DFT results

At the Stillinger-Weber (force field) level, monoclinic HgZn7SeTe7 (Pm, monoclinic) (+2% uniaxial strain along [001], other dimensions held) shows an E_strain of 3.241 meV/atom and a uniaxial stress σ (positive in tension) of 1.831 GPa.
At the PBE+U level, rhombohedral Cr8AgO13 (R-3, rhombohedral) shows a highest spin magnetic moment among all atomic sites of 2.920 Bohr magnetons.
According to r2SCAN+rVV10, monoclinic RuCo2NiSi8 (Cm, monoclinic) (at 12 GPa) has a mean density of states in a window of roughly ±0.4 eV centred on EF of 0.301 states/eV per atom.
According to rev-vdW-DF2, TaHfSe4 (P2/m) has a volume per atom of 23.1 Å³ per atom.